Calculated properties

Formula; Symmetry; System; Method; Result
TlGaF6; R-3; -; HSE; theoretical electronic band gap 4.95 eV
ZnCd2Mg3Se6; P-4m2; -; BEEF-vdW; E_f -0.96 eV atom⁻¹
C5As4; R3c; -; r2SCAN+D4; orientationally averaged effective hole mass (harmonic average) 1.046 m₀
CuCo2Ti3; P4/mmm; +2.25% shear strain between [001] and [100]; LDA (VWN); DOS within ~0.2 eV of EF 1.218 states/eV per atom